Simulation summary

With PBEsol, we obtain for a rubidium-on-barium substitution (RbBa) in Ba1 O7 P2 Zn1 (P-1) (1 in 4) a total magnetic moment per cell of 0.977 Bohr magnetons and a largest on-site spin moment of 0.060 Bohr magnetons.
Calculations on the (11-20) facet of Ti3AgS6 (titanium silver sulfide) (R-3) (5.8 Å film) with PET-MAD-S 1.6 (machine-learned potential) yield a surface energy per unit area of 0.52 J m-2.
Calculations on the Zr-Co-Ni compound Zr2CoNi (P2_1/m) with vdW-DF3-opt1 yield a density of states within about 0.2 eV of the Fermi energy of 0.844 states/eV per atom.
Calculations on PbBrI (P-62m) with AM05 yield an E_f of -0.93 eV/atom.
With HSE06, we obtain for Pd6CuAg3Sb2 (palladium copper silver antimonide) (Cm) (remark: doubtful: it relaxed to a cell whose proportions differ from the given one's by over 8%) a density of states within about 0.4 eV of the Fermi energy of 0.322 states/eV per atom.
Calculations on Fe6IrGa (R-3m) with PBEsol yield a lattice constant a of 4.067 Å and a unit-cell parameter c of 19.85 Å.
Calculations on LaPdGa (P-62m) with PET-OMat-S (machine-learned potential) (remark: without LO-TO splitting) yield a highest phonon wavenumber at q = 0 (without LO–TO splitting) of 168 cm⁻¹.
Calculations on Br2 Cl1 Cs3 (P-3m1) with LDA yield a CBM effective mass of 0.38 m0.
With PBEsol, we obtain for a sulfur-on-bromine substitution (SBr) (site 2 of 3) in Br3 Cu1 Fe1 I1 (P1) (1 in 12) a total magnetic moment per cell of 1 Bohr magnetons and a largest on-site spin moment of 3.502 Bohr magnetons.
With HSE06, we obtain for K2Pd3Te4 (potassium palladium telluride) (Fmmm) a calculated E_g^dir of 1.027 eV.
Calculations on a neutral Ru vacancy in LiSr3Ru2O9 (P-3) (45-atom cell, from the pure elements) with HSE06 (remark: doubtful: it includes the strain energy of another functional's geometry) yield a formation energy of 7.91 eV.
Calculations on a sheet of Se2 Sn1 Te2 Ti1 (P2/m) (1 layer) with r²SCAN+rVV10 (remark: doubtful: the k-mesh, or the interpolation on it, may be too coarse) yield a density of states within about 0.2 eV of the Fermi energy of 0.253 states/eV per atom.
With r²SCAN, we obtain for the (100) facet of Np-Ni-In compound Np2Ni2In (P4/mbm) (3.5 Å film) (remark: not the ground state; doubtful: it includes the strain energy of another functional's geometry) a surface energy per unit area of 1.21 J m-2.
With MS-B86bl, we obtain for a niobium-on-tantalum substitution (NbTa) (site 2 of 3) in Li2Ta3N5 (lithium tantalum nitride) (C2/m) (16.7% Nb) a density of states within about 0.4 eV of the Fermi energy of 0.153 states/eV per atom.
With PBEsol, we obtain for the (110) surface of CoNi2Ga3 (P4/mmm) (8.0 Å film) a surface energy per unit area of 1.44 J m-2.
With PBEsol, we obtain for a (10-10)-oriented As2 In3 P1 surface (P-3m1) (6.8 Å film) a surface energy per unit area of 0.70 J m-2.
With PBEsol, we obtain for a (010)-oriented Al1 As1 Ca2 Ge1 surface (P2_1/m) (4.2 Å film) an E_vac − E_CBM of 3.14 eV.
With r²SCAN+SOC, we obtain for the (101) facet of Ca-Mg-Y compound Ca5Mg4Y (P4/mmm) (15.2 Å film) a calculated E_g of 0.00 eV.
With PBEsol, we obtain for Ga substituting for Sn in Zr3SnO8 (P-43m) (1 in 4) a total magnetic moment per cell of 1 Bohr magnetons and a largest on-site spin moment of 0.073 Bohr magnetons.
With PBEsol, we obtain for the (110) facet of Pt-Pd-In compound Pt2Pd4In (C2/m) (10.7 Å film) an E_vac − E_F of 4.94 eV.
With r²SCAN, we obtain for a sulfur-on-bromine substitution (SBr) (4-fold site) in RbCu2Br3 (rubidium copper bromide) (Cmcm) (1 in 12) a ΔE_sub of 0.37 eV.
With PET-OMat-S (machine-learned potential), we obtain for LaVN2 (lanthanum vanadium nitride) (P3_121) a lowest zone-center optical phonon frequency (negative if imaginary) of 103.6 cm⁻¹.
With HSE06+SOC, we obtain for a selenium-on-iodine substitution (SeI) in Cl2 I1 Na1 (P6_3/mmc) (1 in 8) a calculated E_LUMO − E_HOMO of 1.294 eV, a total magnetic moment per cell of 1.004 Bohr magnetons, a largest on-site spin moment of 0.534 Bohr magnetons and a largest absolute orbital contribution to an atom's magnetic moment of 0.479 Bohr magnetons.
Calculations on the (11-20) facet of ScCrAs2 (scandium chromium arsenide) (R-3m) (5.6 Å film) with r²SCAN yield an E_vac − E_F of 4.50 eV.
Calculations on the Ta-Mo compound Ta2Mo (P-3m1) with EAM (force field) yield a mean atomic volume of 17.1 Å^3/atom.
Calculations on a neutral hydrogen interstitial (H_{i}) in Pt4 S4 Se3 Te1 (P3m1) (36-atom cell, from the pure elements) with HSE06 (remark: doubtful: it includes the strain energy of another functional's geometry) yield a formation energy of 0.58 eV.
With r²SCAN+D3(BJ), we obtain for an oxygen-on-carbon substitution (OC) (site 3 of 5) in HfZr3MoC5 (hafnium zirconium molybdenum carbide) (R3m) (1 in 15) (remark: doubtful: it includes the strain energy of another functional's geometry) a ΔE_sub of -4.48 eV.
Calculations on a neutral arsenic-on-gallium antisite defect (AsGa) (site 4 of 4) in Ga4AlAs5 (gallium aluminum arsenide) (Cm) (30-atom cell, from the pure elements) with PET-MAD-S 1.6 (machine-learned potential) yield a formation energy of 2.21 eV.
With PBEsol, we obtain for Al2SnTe (aluminum tin telluride) (I-42d) (remark: doubtful) a static dielectric constant κ of 15.8.
With GFN1-xTB (tight binding), we obtain for Pt3Se4 (platinum selenide) (R-3m) a density of states within about 0.4 eV of the Fermi energy of 0.549 states/eV per atom.
Calculations on a neutral strontium vacancy defect (VSr) (site 1 of 2) in Sr3ScTi2O9 (strontium scandium titanium oxide) (P-3m1) (30-atom cell) with r²SCAN+SOC yield a density of states within about 0.4 eV of the Fermi energy of 0.588 states/eV per atom.
Calculations on the (100) surface of Ni6SiS2 (I4mm) (6.9 Å film) with LDA (VWN) yield a density of states within about 0.2 eV of the Fermi energy of 0.768 states/eV per atom.